{"compound": "Cr2CuAs2", "space_group": "#187", "method": "r2SCAN+rVV10", "theoretical density [g/cm3]": 6.44, "energy above the lowest-energy combination of other phases [meV per atom]": 205, "cohesive energy Ec [eV atom⁻¹]": 3.67, "total DOS at the Fermi energy [per eV per atom]": 0.36}
{"compound": "CuHgO2", "space_group": "P41212", "method": "r2SCAN+U", "theoretical density [g/cm3]": 8.72, "energy above the lowest-energy combination of other phases [meV per atom]": 53}
{"compound": "CoAl4", "space_group": "#65", "method": "r2SCAN", "theoretical density [g/cm3]": 3.71, "energy above the lowest-energy combination of other phases [meV per atom]": 72, "cohesive energy Ec [eV atom⁻¹]": 4.05, "total DOS at the Fermi energy [per eV per atom]": 0.20}
{"compound": "Cd3Cr9TeS15", "space_group": "#6", "method": "r2SCAN", "theoretical density [g/cm3]": 4.28, "energy above the lowest-energy combination of other phases [meV per atom]": 35, "cohesive energy Ec [eV atom⁻¹]": 3.85}
{"compound": "Ga2MoO6", "space_group": "P2/c", "method": "r2SCAN+rVV10", "theoretical density [g/cm3]": 5.51, "energy above the lowest-energy combination of other phases [meV per atom]": 38, "cohesive energy Ec [eV atom⁻¹]": 5.33}
{"compound": "CrO(PO4)", "space_group": "Ama2", "method": "r2SCAN+U", "theoretical density [g/cm3]": 2.54, "energy above the lowest-energy combination of other phases [meV per atom]": 79}
{"compound": "Y2Zr5O10N2", "space_group": "#2", "method": "r2SCAN", "theoretical density [g/cm3]": 5.65, "energy above the lowest-energy combination of other phases [meV per atom]": 20, "cohesive energy Ec [eV atom⁻¹]": 7.36}
{"compound": "V3PdSb3", "space_group": "#4", "method": "r2SCAN+rVV10", "theoretical density [g/cm3]": 7.70, "energy above the lowest-energy combination of other phases [meV per atom]": 58, "cohesive energy Ec [eV atom⁻¹]": 4.22, "total DOS at the Fermi energy [per eV per atom]": 0.37}
{"compound": "Cu3ScO6", "space_group": "#164", "method": "r2SCAN", "theoretical density [g/cm3]": 5.05, "cohesive energy Ec [eV atom⁻¹]": 4.60}
{"compound": "Ca2SnI3", "space_group": "R-3m", "method": "r2SCAN+rVV10", "theoretical density [g/cm3]": 4.22, "energy above the lowest-energy combination of other phases [meV per atom]": 5, "cohesive energy Ec [eV atom⁻¹]": 3.57}
{"compound": "SrYSnSb3", "space_group": "#99", "method": "r2SCAN", "theoretical density [g/cm3]": 6.15, "energy above the lowest-energy combination of other phases [meV per atom]": 195, "cohesive energy Ec [eV atom⁻¹]": 3.49, "total DOS at the Fermi energy [per eV per atom]": 0.38}
{"compound": "MgGa2TiO6", "space_group": "#186", "method": "r2SCAN", "theoretical density [g/cm3]": 4.85, "energy above the lowest-energy combination of other phases [meV per atom]": -3, "cohesive energy Ec [eV atom⁻¹]": 5.59}
{"compound": "CoRhZn2", "space_group": "#139", "method": "r2SCAN", "theoretical density [g/cm3]": 9.39, "energy above the lowest-energy combination of other phases [meV per atom]": 98, "cohesive energy Ec [eV atom⁻¹]": 3.50, "total DOS at the Fermi energy [per eV per atom]": 0.39}
{"compound": "Cu2PtRuO5", "space_group": "#10", "method": "r2SCAN", "theoretical density [g/cm3]": 8.33, "energy above the lowest-energy combination of other phases [meV per atom]": 62, "total DOS at the Fermi energy [per eV per atom]": 0.26}
{"compound": "NdFeTe3", "space_group": "Pnma", "method": "HSE06+D3", "theoretical density [g/cm3]": 7.57}
{"compound": "In2W2O5", "space_group": "#12", "method": "r2SCAN", "theoretical density [g/cm3]": 8.46, "energy above the lowest-energy combination of other phases [meV per atom]": 95, "cohesive energy Ec [eV atom⁻¹]": 5.54, "total DOS at the Fermi energy [per eV per atom]": 0.16}
{"compound": "CuGa2RhS5", "space_group": "R3m", "method": "r2SCAN+rVV10", "theoretical density [g/cm3]": 4.65, "energy above the lowest-energy combination of other phases [meV per atom]": 79, "cohesive energy Ec [eV atom⁻¹]": 4.14, "total DOS at the Fermi energy [per eV per atom]": 0.22}
{"compound": "BaN2", "space_group": "C2/c", "method": "r2SCAN", "theoretical density [g/cm3]": 4.93, "cohesive energy Ec [eV atom⁻¹]": 4.55, "total DOS at the Fermi energy [per eV per atom]": 0.213}
{"compound": "ordered GeSe0.5S0.5", "space_group": "#31", "method": "rev-vdW-DF2", "theoretical density [g/cm3]": 4.86}
{"compound": "TaPtTe3", "space_group": "#11", "method": "r2SCAN+rVV10", "theoretical density [g/cm3]": 10.40, "energy above the lowest-energy combination of other phases [meV per atom]": 158, "cohesive energy Ec [eV atom⁻¹]": 4.70, "total DOS at the Fermi energy [per eV per atom]": 0.44}
{"compound": "GeSeS3", "space_group": "I-42m", "method": "r2SCAN+rVV10", "theoretical density [g/cm3]": 3.03, "energy above the lowest-energy combination of other phases [meV per atom]": 68, "cohesive energy Ec [eV atom⁻¹]": 3.37}
{"compound": "AgCo2InTe6", "space_group": "P1", "method": "r2SCAN+rVV10", "theoretical density [g/cm3]": 6.89, "energy above the lowest-energy combination of other phases [meV per atom]": 69, "cohesive energy Ec [eV atom⁻¹]": 3.26, "total DOS at the Fermi energy [per eV per atom]": 0.18}
{"compound": "BaMgVF6", "space_group": "#60", "method": "r2SCAN+U", "theoretical density [g/cm3]": 4.45, "energy above the lowest-energy combination of other phases [meV per atom]": 15}
{"compound": "W2MoO7", "space_group": "P1", "method": "r2SCAN+U+rVV10", "theoretical density [g/cm3]": 7.05, "energy above the lowest-energy combination of other phases [meV per atom]": 147}
{"compound": "Mg3AgSb3", "space_group": "#156", "method": "r2SCAN+rVV10", "theoretical density [g/cm3]": 5.11, "energy above the lowest-energy combination of other phases [meV per atom]": 111, "cohesive energy Ec [eV atom⁻¹]": 2.67, "total DOS at the Fermi energy [per eV per atom]": 0.31}
{"compound": "PrH3", "space_group": "C2/m", "method": "r2SCAN", "theoretical density [g/cm3]": 5.70, "experimental value": "PrH3 (Fm-3m): density = 5.813 g/cm³ (X-ray)"}
{"compound": "Zn2SnSiN4", "space_group": "Pna21", "method": "r2SCAN+rVV10", "theoretical density [g/cm3]": 5.92, "energy above the lowest-energy combination of other phases [meV per atom]": 11, "cohesive energy Ec [eV atom⁻¹]": 4.43}
{"compound": "SrLa", "space_group": "#57", "method": "r2SCAN", "theoretical density [g/cm3]": 3.92, "cohesive energy Ec [eV atom⁻¹]": 2.87, "total DOS at the Fermi energy [per eV per atom]": 0.79}
{"compound": "V4MnFe3", "space_group": "#229", "method": "r2SCAN", "theoretical density [g/cm3]": 6.80, "energy above the lowest-energy combination of other phases [meV per atom]": 35, "cohesive energy Ec [eV atom⁻¹]": 4.59, "total DOS at the Fermi energy [per eV per atom]": 0.57}
{"compound": "Ti7B3", "space_group": "#11", "method": "r2SCAN", "theoretical density [g/cm3]": 4.55, "energy above the lowest-energy combination of other phases [meV per atom]": 26, "cohesive energy Ec [eV atom⁻¹]": 5.65, "total DOS at the Fermi energy [per eV per atom]": 0.47}
{"compound": "AgGa2As", "space_group": "I4/mcm", "method": "r2SCAN+rVV10", "theoretical density [g/cm3]": 7.33, "energy above the lowest-energy combination of other phases [meV per atom]": 423, "cohesive energy Ec [eV atom⁻¹]": 2.88, "total DOS at the Fermi energy [per eV per atom]": 0.32}
{"compound": "Y8Si", "space_group": "Pbcm", "method": "r2SCAN", "theoretical density [g/cm3]": 4.29, "energy above the lowest-energy combination of other phases [meV per atom]": 55, "cohesive energy Ec [eV atom⁻¹]": 4.36, "total DOS at the Fermi energy [per eV per atom]": 0.64}